DFT results

evGW0 predicts that jalpaite Ag3CuS2 (on the r2SCAN structure) has a calculated direct band gap of 1.00 eV. In the lab, it shows a band gap of 1.05 eV (tetragonal, 298 K, direct, approximate value).